| formula | space group | expt. | method | result |
|---|---|---|---|---|
| Nb5Se4 | I4/m | - | r²SCAN+rVV10 | D_calc 7.69 g/cc; E_hull (compound itself excluded from the hull) 1 meV atom⁻¹; cohesive energy per atom 5.78 eV per atom; N(EF) 0.53 per eV per atom |
| Ag2ZnSiS4 | Pc | density = 4.366 g/cm³ (monoclinic, calculated from X-ray cell) | r²SCAN+rVV10 | D_calc 4.42 g/cc; E_hull (compound itself excluded from the hull) -12 meV atom⁻¹; cohesive energy per atom 3.75 eV per atom |
| IrFe8 | I4/mmm, No. 139 | - | DFT-r2SCAN | D_calc 9.73 g/cc; E_hull (compound itself excluded from the hull) 5 meV atom⁻¹; cohesive energy per atom 5.01 eV per atom; N(EF) 0.67 per eV per atom |
| Ba15CdO4F24 | Cm | - | DFT-r2SCAN | D_calc 4.83 g/cc; E_hull (compound itself excluded from the hull) 72 meV atom⁻¹; cohesive energy per atom 5.25 eV per atom |